First-principles data

crystal; case; theory; remark; ionization potential (IP) [eV]
HfSSe; sheet; RPBE; -; 5.62
In2GaSb3Te9; sheet; RPBE; doubtful; 4.61